Computed values

CuPtPdMn [No. 216] by r²SCAN => shear modulus 42.6 GPa, Young's modulus 118 GPa, Poisson ratio 0.39, density 12.4 g/cm³, hydrostatic bulk modulus 173 GPa, universal anisotropy index 13
BaCa5Ag6 [Cmmm] by r²SCAN => states at the Fermi level 0.74 per eV per atom
Sr2Mg4GaSn3 [P-4m2] by r²SCAN => density 4.30 g/cm³
Cr2YLaO8 [No. 119] by r²SCAN+U => mean Bader basin volume (La) 17.3 Å³, mean Bader basin volume (Y) 12.4 Å³, mean Bader basin volume (Cr) 7.7 Å³, mean Bader basin volume (O) 15.5 Å³